Simulation summary

Formula	System	Theory	Remark	Total ionization cross section at an incident electron energy of 8 eV [Å²]	Total ionization cross section at an incident electron energy of 10 eV [Å²]	Total ionization cross section at an incident electron energy of 12 eV [Å²]	Total ionization cross section at an incident electron energy of 15 eV [Å²]	Total ionization cross section at an incident electron energy of 20 eV [Å²]	Total ionization cross section at an incident electron energy of 30 eV [Å²]
gaseous Ir(PH3)	name: (phosphine)iridium	binary-encounter-Bethe (BEB) theory on Hartree-Fock orbitals with an ωB97M-V threshold	not checked against measurements; Hartree-Fock's electronic state may differ from DFT's	0.0935	0.752	1.94	3.60	6.40	9.71
gaseous Ir(EtCp)(cod)	name: (1,5-cyclooctadiene)(ethylcyclopentadienyl)iridium	binary-encounter-Bethe (BEB) theory on Hartree-Fock orbitals with an ωB97M-V threshold	not checked against measurements; Hartree-Fock's electronic state may differ from DFT's	0.262	1.06	2.90	6.93	15.5	28.3
gaseous YCp2	name: bis(cyclopentadienyl)yttrium	binary-encounter-Bethe (BEB) theory on Hartree-Fock orbitals with an ωB97M-V threshold	not checked against measurements; Hartree-Fock's electronic state may differ from DFT's	2.30	3.79	5.81	8.32	13.3	20.4
gaseous Ni(allyl)	name: (allyl)nickel	binary-encounter-Bethe (BEB) theory on Hartree-Fock orbitals with an ωB97M-V threshold	not checked against measurements; its ionization threshold is unsure; Hartree-Fock's electronic state may differ from DFT's	0.293	1.04	1.78	2.81	4.73	7.50
gaseous Si(NMe2)2	name: bis(dimethylamido)silicon	binary-encounter-Bethe (BEB) theory on Hartree-Fock orbitals with an ωB97M-V threshold	not checked against measurements	0.0584	0.690	1.68	3.28	7.14	13.0
gaseous MoMe	name: methylmolybdenum	binary-encounter-Bethe (BEB) theory on Hartree-Fock orbitals with an ωB97M-V threshold	not checked against measurements; Hartree-Fock's electronic state may differ from DFT's	0.174	0.646	1.64	3.08	5.26	7.72
gaseous Cu(acac)(PH3)	name: (acetylacetonato)(phosphine)copper	binary-encounter-Bethe (BEB) theory on Hartree-Fock orbitals with an ωB97M-V threshold	not checked against measurements; its ionization threshold is unsure; Hartree-Fock's electronic state may differ from DFT's	0.0595	0.512	1.08	2.36	6.18	12.4
gaseous W(OMe)3	name: trimethoxotungsten	binary-encounter-Bethe (BEB) theory on Hartree-Fock orbitals with an ωB97M-V threshold	not checked against measurements; Hartree-Fock's electronic state may differ from DFT's	0.376	1.09	1.76	3.36	6.66	12.1
gaseous Rh(acac)(C2H4)	name: (acetylacetonato)(ethylene)rhodium	binary-encounter-Bethe (BEB) theory on Hartree-Fock orbitals with an ωB97M-V threshold	not checked against measurements; Hartree-Fock's electronic state may differ from DFT's	0.177	0.742	1.85	4.00	8.89	16.6
gaseous ZrO(OH)	name: hydroxooxozirconium	binary-encounter-Bethe (BEB) theory on Hartree-Fock orbitals with an ωB97M-V threshold	not checked against measurements; Hartree-Fock's electronic state may differ from DFT's	0.379	0.917	1.33	2.23	3.83	5.84
gaseous Mo(NtBu)2Me	name: bis(tert-butylimido)(methyl)molybdenum	binary-encounter-Bethe (BEB) theory on Hartree-Fock orbitals with an ωB97M-V threshold	not checked against measurements; Hartree-Fock's electronic state may differ from DFT's	0.153	0.534	1.38	3.94	11.0	21.4
gaseous SiF(NMe2)2	name: bis(dimethylamido)fluorosilicon	binary-encounter-Bethe (BEB) theory on Hartree-Fock orbitals with an ωB97M-V threshold	not checked against measurements	0.109	0.409	1.06	2.26	5.78	11.7
gaseous ZrMe(OMe)	name: methoxo(methyl)zirconium	binary-encounter-Bethe (BEB) theory on Hartree-Fock orbitals with an ωB97M-V threshold	not checked against measurements; Hartree-Fock's electronic state may differ from DFT's; a ground state's spin is unsure	0.614	1.39	2.27	3.79	6.44	9.92
gaseous IrCp(C4H6)	name: (butadiene)(cyclopentadienyl)iridium	binary-encounter-Bethe (BEB) theory on Hartree-Fock orbitals with an ωB97M-V threshold	not checked against measurements; Hartree-Fock's electronic state may differ from DFT's	0.188	0.942	2.41	5.19	10.6	18.6
gaseous SnMe2(OH)	name: hydroxodimethyltin	binary-encounter-Bethe (BEB) theory on Hartree-Fock orbitals with an ωB97M-V threshold	not checked against measurements	0.0705	0.415	0.877	1.88	4.53	8.19
gaseous OsCp2	name: bis(cyclopentadienyl)osmium	binary-encounter-Bethe (BEB) theory on Hartree-Fock orbitals with an ωB97M-V threshold	not checked against measurements; Hartree-Fock's electronic state may differ from DFT's	0.527	1.99	4.09	7.19	13.0	21.4